{"compound": "sapphire (Al2O3)", "system": "Nb-for-Al substitution, charge +1, spin 1/2, about C1 symmetry, nucleus: Al with 6 O at 1.84 to 1.99 Å, 3.54 Å from the atom with the most spin", "method": "DD-PBE0 on HSE06 geometries", "remark": "the isotropic part lacks core polarization", "isotropic ²⁷Al hyperfine coupling a [MHz]": 18.1, "axial ²⁷Al hyperfine coupling b (A∥ = a + 2b) [MHz]": 1.50}
{"compound": "wurtzite AlN", "space_group": "P63mc", "system": "Ca-for-Al substitution, charge 0, spin 1/2, about Cs symmetry, nucleus: Al with 4 N at 1.88 to 1.90 Å, 3.28 Å from the atom with the most spin, mean of 2 alike", "method": "r²SCAN on HSE06 geometries", "remark": "the isotropic part lacks core polarization", "isotropic ²⁷Al hyperfine coupling a [MHz]": 0.01, "axial ²⁷Al hyperfine coupling b (A∥ = a + 2b) [MHz]": 0.47}